| Compound | Symmetry | Case | Theory | Remark | Substitution energy [eV] |
|---|---|---|---|---|---|
| La4Au3Ag | Pm | Hf replacing La (site 4 of 4), sublattice concentration 1/16 | PBEsol | - | 1.2 |
| Ti3AlN2 | P6_3/mmc | Mo replacing Ti (6-fold site), sublattice concentration 1/24 | r²SCAN+rVV10 | - | 3.2 |
| ScTiNi | P-62m | V substituting for Ti, 1 in 9 | PBEsol | - | 0.6 |
| monoclinic CaGe2O5 | - | Se replacing Ge (6-fold site), sublattice concentration 1/8 | r²SCAN+D3(BJ)-ATM | - | 5.0 |
| Ag3PSe4 | Pmn21 | Ti substituting for P, 1 in 4 | PBEsol | - | -2.1 |
| Ga3Al5P5Sb3 | Pmm2 | B substituting for Al (site 2 of 5), 1 in 10 | LDA | doubtful: it includes the strain energy of another functional's geometry | 1.6 |
| Ag2ZnSnS3Te | P1 | P replacing S (site 2 of 2), sublattice concentration 1/15 | r²SCAN+rVV10 | - | 1.6 |
| vanadium(IV) sulfide (VS2) | P6_3mc | Bi replacing vanadium, sublattice concentration 1/8 | LDA | doubtful: it includes the strain energy of another functional's geometry | 5.7 |
| Sn3ZnO4 | Amm2 | Cd replacing Zn (site 1 of 2), sublattice concentration 1/4 | HSE06+D3(BJ) | doubtful: it includes the strain energy of another functional's geometry | 0.4 |
| Y6AsSe5 | C2/m | Cl replacing Se (site 2 of 3), sublattice concentration 1/15 | HSE06 | - | 1.5 |
| InGaSb2 | C222 | Hg replacing In, sublattice concentration 1/8 | PBEsol | - | 0.1 |
| NbNi2Si2 | I4/mmm | Co replacing Ni, sublattice concentration 1/10 | LDA | doubtful: it includes the strain energy of another functional's geometry | 0.2 |